First-principles data

## bare monoclinic HfO2(-111), Cl atom (in Cl4Nb; bonded to Nb, and to Hf of the surface; one of 3 alike) of reacted NbCl5 (split into Cl4Nb (on Hf and O) and Cl (on Hf)), coverage 0.76 per nm²
PBEsol ΔSCF on r²SCAN+rVV10 geometries results
remark: its lab check passed, but had no case like this; other products may be lower
binding energy E_b of the chlorine 2p3/2 level with respect to the vacuum level of the surface without adsorbates (calibrated to one measured line): 203.94 eV